Calculated properties

C15 PuPt2 by r²SCAN -> formation enthalpy -1.03 eV/atom; vs measured: formation enthalpy = -190 kJ/mol (298 K, Knudsen effusion mass spectrometry)
tetragonal ordered Hf0.2Ti0.8In [#123] by r²SCAN -> elastic modulus c11 191 GPa, elastic modulus c12 38.8 GPa, elastic modulus c13 66.5 GPa, elastic modulus c33 138 GPa, elastic modulus c44 77.8 GPa, elastic modulus c66 36.9 GPa
YPd8In2 [C2/m] by r²SCAN -> avg. Bader vol. (Y) 13.2 Å³, avg. Bader vol. (Pd) 17.5 Å³, avg. Bader vol. (In) 15.3 Å³
orthorhombic MgRu3B4 [#63] by r²SCAN -> elastic modulus c11 482 GPa, elastic modulus c12 154 GPa, elastic modulus c13 116 GPa, elastic modulus c22 449 GPa, elastic modulus c23 173 GPa, elastic modulus c33 479 GPa